Calculated properties

Task: estimate the r²SCAN molecular dynamics result for one impact of a neutral 50 eV Ar atom on clean W(110) (0° incidence, aimed 0.1 Å from the midpoint of the widest opening between the uppermost atoms, line of flight 1.57 Å from a top-layer W atom and 1.73 Å from a second top-layer W atom, T_slab = 0 K) (remark: one trajectory, not a mean).
Answer: kinetic energy of the remaining atoms at the end of the simulation (633 fs) 10.37 eV, net potential energy gained by the end of the 633 fs simulation 11.70 eV and cumulative energy removed by heat-bath damping at the end of the run (t = 633 fs) 19.05 eV

Q: What does r²SCAN molecular dynamics give for one impact of a neutral 25 eV Ar atom on low-cristobalite SiO2(101) carrying 4.9 non-geminal silanols per nm² (incident along the surface normal, on a trajectory passing 0.60 Å from the H atom 0.1 Å above the top and 1.31 Å from the O atom 0.3 Å below the top, substrate at 0 K) (remark: the total energy wasn't well conserved; one trajectory, not a mean)?
A: The kinetic energy of the remaining atoms at the end of the simulation (236 fs) is 7.44 eV, the net potential energy gained by the end of the 236 fs simulation is 9.06 eV and the cumulative energy removed by heat-bath damping at the end of the run (t = 236 fs) is 9.24 eV.

Q: What does r²SCAN molecular dynamics give for one impact of a neutral 15 eV Ar atom on bare Ge(100), with buckled dimers (p(2×2)) (incident along the normal, on a line that passes 1.00 Å from Ge 1.6 Å below the top and 1.57 Å from Ge 3.0 Å below the top, slab at 0 K) (remark: one trajectory, not a mean)?
A: The kinetic energy of the remaining atoms at the end of the simulation (549 fs) is 3.00 eV, the net potential energy gained by the end of the 549 fs simulation is 4.81 eV and the cumulative energy removed by heat-bath damping at the end of the run (t = 549 fs) is 3.40 eV.

Q: What does r²SCAN molecular dynamics give for one impact of a neutral 25 eV Ne atom on Cl-terminated Si0.5Ge0.5(100)-(2×1) (one Cl per dimer atom) (incidence normal to the surface, impact site 0.1 Å from the uppermost Si atom, passing 0.64 Å from Cl sitting 1.9 Å above the top and 0.10 Å from Si sitting at the top, target at 0 K) (remark: one trajectory, not a mean)?
A: The kinetic energy of the remaining atoms at the end of the simulation (514 fs) is 4.91 eV, the net potential energy gained by the end of the 514 fs simulation is 9.90 eV and the cumulative energy removed by heat-bath damping at the end of the run (t = 514 fs) is 7.00 eV.

Task: estimate the r²SCAN molecular dynamics result for one impact of a neutral 25 eV Br atom on rearranged a-Si3N4 + F + NH system (vertical incidence, aimed 0.1 Å from the highest Si, line passing 0.69 Å from an F at z = +0.6 Å and 0.10 Å from an Si at z = −0.8 Å (z up from the top), slab 0 K) (remark: one trajectory, not a mean; a learned potential made the glass).
Answer: kinetic energy of the remaining atoms at the end of the simulation (238 fs) 7.93 eV, net potential energy gained by the end of the 238 fs simulation 12.46 eV and cumulative energy removed by heat-bath damping at the end of the run (t = 238 fs) 4.91 eV

Q: What does r²SCAN molecular dynamics give for one impact of a neutral 15 eV Ar atom on Si(100)-(2×1):Br with one Br per dimer Si atom (0° incidence, targeted 0.1 Å from the center of the widest gap between the uppermost atoms, passing 1.90 Å from Si at −1.2 Å and 0.15 Å from Si at −2.5 Å relative to the top, 0 K slab) (remark: the total energy wasn't well conserved; one trajectory, not a mean)?
A: The kinetic energy of the remaining atoms at the end of the simulation (784 fs) is 4.56 eV, the net potential energy gained by the end of the 784 fs simulation is 3.28 eV and the cumulative energy removed by heat-bath damping at the end of the run (t = 784 fs) is 6.87 eV.

Task: estimate the r²SCAN molecular dynamics result for one impact of a neutral 25 eV Ar atom on O/Mo(110) (2×1), θ = 0.5 ML, threefold-hollow adsorption (incident along the normal, on a line that passes 0.97 Å from Mo 0.1 Å below the top and 1.70 Å from Mo at the top, slab at 0 K) (remark: one trajectory, not a mean).
Answer: kinetic energy of the remaining atoms at the end of the simulation (341 fs) 4.77 eV, net potential energy gained by the end of the 341 fs simulation 7.43 eV and cumulative energy removed by heat-bath damping at the end of the run (t = 341 fs) 5.41 eV

Task: estimate the r²SCAN molecular dynamics result for one impact of a neutral 25 eV Ar atom on hydroxylated monoclinic HfO2(-111), with 2.3 terminal OH, 2.3 bridging OH and 2.3 H2O per nm² (incident along the surface normal, on a trajectory passing 1.16 Å from the H atom 0.2 Å above the top and 1.18 Å from the O atom 0.3 Å below the top, substrate at 0 K) (remark: the total energy wasn't well conserved; one trajectory, not a mean).
Answer: kinetic energy of the remaining atoms at the end of the simulation (477 fs) 5.13 eV, net potential energy gained by the end of the 477 fs simulation 6.88 eV and cumulative energy removed by heat-bath damping at the end of the run (t = 477 fs) 7.23 eV